| Formula | System | Functional | Remark | Result |
|---|---|---|---|---|
| amorphous SiO2 with 4.1×10¹⁴ OH/cm² | reaction O-[C4H12NSi]* + MoCl5 → O-MoCl4* + [C4H12NSi]Cl at a full inhibitor layer of bis(dimethylamino)dimethylsilane (bound by SiMe2(NMe2)2 + H* → SiC4H12N* + C2H7N; 2.1 per nm²), less one molecule per cell,, 1.45 nm² surface unit cell, gas-phase pressure of 10 Pa | transition-state theory on optB88-vdW//r2SCAN+rVV10 | not checked against measurements; one patch of a glass that a learned potential made; the reference layer relaxed to a lower form; the slab has a lower form; with estimated vibrations | log10[k(400 °C)/s⁻¹] for the adsorbed precursor state reacting -2.9 |
| amorphous Si3N4 with 4.3 NH2 and 4.3 NH per nm², carrying the product of Mo(CO)6 → Mo(CO)5* + CO | reaction Mo(CO)5* + H2 → Mo(CO)4(H2)* + CO, 1.16 nm² surface unit cell, gas-phase pressure of 10 Pa | transition-state theory on rev-vdW-DF2//r2SCAN+rVV10 | not checked against measurements; its edge-sharing tetrahedra may be unusually reactive; one patch of a glass that a learned potential made; the ligand could probably leave far faster unaided; the slab has a lower form | log10[k(250 °C)/s⁻¹] for the adsorbed precursor state reacting -0.3 |
| amorphous Al2O3 with 7.2×10¹⁴ OH/cm² | reaction SiPh(OMe)3 → SiPh(OMe)2* + OMe* (SiPh(OMe)3 = trimethoxy(phenyl)silane), 2.22 nm² surface unit cell, gas-phase pressure of 10 Pa | transition-state theory on rev-vdW-DF2//r2SCAN+rVV10 | this method missed its lab check on sticking probabilities; one patch of a glass that a learned potential made; the slab has a lower form; with estimated vibrations | log10[k(250 °C)/s⁻¹] for the adsorbed precursor state reacting 2.2 |
| bare Ru(0001) | reaction [C7H5O]* + HfCp(NMe2)3 → NMe2* + [C7H5O]Hf(C5H5)(NMe2)2* (HfCp(NMe2)3 = (cyclopentadienyl)tris(dimethylamido)hafnium) at a full inhibitor layer of benzaldehyde (bound by benzaldehyde → C7H5O* + ½ H2; 2.5 per nm²), 1.57 nm² cell, gas at 10 Pa | transition-state theory on optB88-vdW//r2SCAN+rVV10 | not checked against measurements; a higher saddle may lie on the way; a surface atom is drawn up, over an unknown barrier; from a constrained structure, not a true saddle; with estimated vibrations | log10[k(250 °C)/s⁻¹] for the adsorbed precursor state reacting -8.9 |
| amorphous HfO2 with 6.7×10¹⁴ OH/cm² | reaction MoCl5 → MoCl4* + Cl* at a full inhibitor layer of (dimethylamino)trimethylsilane (bound by SiMe3(NMe2) + H* → SiC3H9* + C2H7N; 2.5 per nm²), less one molecule per cell,, 1.19 nm² surface unit cell, gas-phase pressure of 10 Pa | transition-state theory on optB88-vdW//r2SCAN+rVV10 | not checked against measurements; one patch of a glass that a learned potential made; with estimated vibrations | log10[k(400 °C)/s⁻¹] for the adsorbed precursor state reacting 0.9 |
| amorphous MoO3 with 4.1 OH/nm² (model of the native oxide on Mo) | reaction MoCl5 → MoCl4* + Cl* at a full inhibitor layer of 3-hexyne (bound by hexyne + H* → C6H11*; 2.7 per nm²), less one molecule per cell,, 1.46 nm² surface unit cell, gas-phase pressure of 10 Pa | transition-state theory on rev-vdW-DF2//r2SCAN+rVV10 | not checked against measurements; one patch of a glass that a learned potential made; the top may be a constrained point on the way into the layer; with estimated vibrations | log10[k(400 °C)/s⁻¹] for the adsorbed precursor state reacting 10.7 |
| bare tungsten(110) | reaction [C2H5O]* + HfCl4 → Cl* + [C2H5O]HfCl3 at a full inhibitor layer of ethanol (bound by EtOH → C2H5O* + ½ H2; 6.7 per nm²), 1.48 nm² surface unit cell, gas-phase pressure of 10 Pa | transition-state theory on rev-vdW-DF2//r2SCAN+rVV10 | not checked against measurements; a higher saddle may lie on the way; a lower path may exist; an unconfirmed saddle; with estimated vibrations | log10[k(250 °C)/s⁻¹] for the adsorbed precursor state reacting -7.0 |
| clean TiN(100) surface | reaction hexyne → C6H9* + H* (by C-H scission, with the H going to the surface's N; hexyne = 3-hexyne), 1.16 nm² surface unit cell, gas-phase pressure of 10 Pa | transition-state theory on rev-vdW-DF2//r2SCAN+rVV10 | this method missed its lab check on sticking probabilities; with estimated vibrations | log10[k(250 °C)/s⁻¹] for the adsorbed precursor state reacting 3.3 |